Calculated properties

triclinic Al2Ge2O7 (space group P-1, No. 2)
functional: DFT (r2SCAN)
total magnetic moment per atom: 0.0 μB per atom

cubic dicobalt phosphide (Co2P) (space group Fm-3m, No. 225)
functional: DFT (r2SCAN)
total magnetic moment per atom: 0.0 μB per atom

YInTe2 (space group R-3m)
functional: r2SCAN+rVV10
total magnetic moment per atom: 0.0 μB per atom

orthorhombic copper germanide
functional: DFT (r2SCAN)
total magnetic moment per atom: 0.0 μB per atom

orthorhombic PdCa2O4 (space group Pbam, No. 55)
functional: DFT (r2SCAN)
total magnetic moment per atom: 0.0 μB per atom

trigonal MoSiP2S (space group P3m1, No. 156)
functional: r2SCAN+rVV10
total magnetic moment per atom: 0.0 μB per atom

orthorhombic Cu6BaO4 (space group Pbcn, No. 60)
functional: r2SCAN+U
total magnetic moment per atom: 0.0 μB per atom

Pb4Zr3TiO12 (space group Pm)
functional: r2SCANh
total magnetic moment per atom: 0.0 μB per atom

orthorhombic Co3V2MgSb3 (space group Imm2, No. 44)
functional: DFT (r2SCAN)
total magnetic moment per atom: 0.0 μB per atom

monoclinic Sr2WO6 (space group P21/c, No. 14)
functional: r2SCAN+rVV10
total magnetic moment per atom: 0.0 μB per atom

orthorhombic NiYCa2 (space group Cmcm, No. 63)
functional: DFT (r2SCAN)
total magnetic moment per atom: 0.0 μB per atom

tetragonal AgLa3 (space group P4/mmm, No. 123)
functional: DFT (r2SCAN)
remark: the magnetic order is undecided
total magnetic moment per atom: 0.2 μB per atom

cubic Si3C4P (space group P-43m, No. 215)
functional: DFT (PBEsol)
total magnetic moment per atom: 0.0 μB per atom

cubic Fe3CrSi4 (space group Im-3m, No. 229)
functional: DFT (r2SCAN)
total magnetic moment per atom: 0.2 μB per atom

3C-SiC (space group F-43m)
functional: r2SCANh
total magnetic moment per atom: 0.0 μB per atom

monoclinic ordered NaIn0.5Ga0.5Sn2 (space group P21, No. 4)
functional: r2SCAN+rVV10
total magnetic moment per atom: 0.0 μB per atom